Crystal, Case, Functional, Remark, Result
"HCOOH on hydroxylated wz-ZnO(10-10) (3.0 terminal OH, 3.0 bridging OH, 3.0 H2O per nm²)", molecularly adsorbed at 0.75 per nm², HSE06-D3//r2SCAN+rVV10, "not checked against measurements; at best metastable, as a reacted form is lower in r2SCAN+rVV10", adsorption energy (negative if bound) -0.82 eV
oxygen adatom on amorphous Al2O3 with a surface OH density of 7.2 per nm², 0.90 adsorbates per nm², RPA+rSE@PBEsol//r2SCAN+rVV10, "not checked against measurements; one small patch, and a learned potential made the glass; the surface is metastable, as it has a lower form; at best metastable, as a reacted form is lower in r2SCAN+rVV10; a bond of the surface opens", adsorption energy (negative if bound) -1.78 eV
HF adsorbate on a hydroxylated monoclinic ZrO2(-111) surface with a bridging OH coverage of 4.5 per nm², molecularly adsorbed at 0.75 per nm², RPA+rSE@PBEsol//r2SCAN+rVV10, "not checked against measurements; at best metastable, as a reacted form is lower in r2SCAN+rVV10", adsorption energy (negative if bound) -0.88 eV
Ni(CO)4_ad on the NiAl(110) facet terminated by both Al and Ni in the presence of 12.8 preadsorbed aluminum atoms per nm², surface cell area 0.94 nm², rev-vdW-DF2, this method missed its lab check on clean surfaces; the surface itself rearranges; an adsorbed state may be short-lived, adsorption energy E_ads (negative = bound) -0.80 eV
SiF4/α-cristobalite SiO2(101) with 4.9 Si–CH3 nm⁻², molecularly adsorbed at 0.61 per nm², RPBE-D3//r2SCAN+rVV10, not checked against measurements, adsorption energy (negative if bound) -0.22 eV
Mo(CO)6 on the (001) face of fluorinated monoclinic HfO2 with 7.6 bridging F/nm², molecularly adsorbed at 0.95 per nm², RPA@PBEsol//r2SCAN+rVV10, "not checked against measurements; one of several forms of this termination; the surface is metastable, as it has a lower form", adsorption energy (negative if bound) -0.82 eV
Ta(NtBu)(NEt2)3 adsorbed on bare anatase TiO2(101), molecularly adsorbed at 0.52 per nm², RPBE-D3//r2SCAN+rVV10, not checked against measurements, adsorption energy (negative if bound) -1.59 eV
NH3 adsorbed on a bare Cu2O(111) slab, molecularly adsorbed at 0.81 per nm², r2SCAN+rVV10, -, adsorption energy (negative if bound) -1.61 eV
"N2O on mono-Cl-terminated Si(100)-(2×1), both dimer atoms carrying one Cl each", molecularly adsorbed at 0.85 per nm², ωB97M-V//r2SCAN+rVV10, "not checked against measurements; at best metastable, as a reacted form is lower in r2SCAN+rVV10", adsorption energy (negative if bound) -0.16 eV
AlH2F adsorbed on Al-terminated Al3Ta(110), -, optB88-vdW//rev-vdW-DF2, the same calculation in rev-vdW-DF2 missed its lab check, "adsorption energy E_ads (negative = bound) -2.00 eV; ΔEf (vs. Al(s), HF(g), H2(g)) -2.67 eV"
H2O on clean Ru(10-10), molecularly adsorbed at 1.09 per nm², rev-vdW-DF2, the same calculation in r2SCAN+rVV10 missed its lab check, adsorption energy (negative if bound) -0.71 eV
"O2 adsorbed on GaN(0001), with OH on three in four of the top Ga atoms and H2O on the rest", "coverage 0.95 per nm², intact", RPBE-D3//r2SCAN+rVV10, "not checked against measurements; the slab has an unscreened polarization field; the surface is metastable, as it has a lower form", adsorption energy (negative if bound) -0.10 eV
cyclo[CH(SiCl3)CHCHCHCH] adsorbed on Sc/Si-terminated ScSi(010) (axes c < a < b), -, rev-vdW-DF2, "this method missed its lab check; some starts fell apart, so it may be short-lived", "adsorption energy E_ads (negative = bound) -1.88 eV; ΔE_form (ref. HCl(g), SiH4(g), CH4(g), H2(g)) 1.56 eV"
SiH3F on Mo(111), -, RPBE//rev-vdW-DF2, "the same calculation in rev-vdW-DF2 missed its lab check; some starts fell apart, so it may be short-lived", "adsorption energy E_ads (negative = bound) -0.92 eV; formation energy (gas-phase references: HF, SiH4, H2) -1.90 eV"
"NH2 adsorbed on bare Si0.5Ge0.5(100), with buckled dimers (p(2×2))", "coverage 0.82 per nm², intact", HSE06-D3//r2SCAN+rVV10, the same calculation in r2SCAN+rVV10 missed its lab check; one random arrangement of the alloy, adsorption energy (negative if bound) -3.58 eV
"clean c-TaN(100) substrate, distorted, after AlCl3 adsorption", molecularly adsorbed at 0.65 per nm², rev-vdW-DF2, "the same calculation in r2SCAN+rVV10 missed its lab check; the thin slab distorts; counts from the monomer, though the vapour can be largely dimers; the surface is metastable, as it has a lower form", adsorption energy (negative if bound) -2.98 eV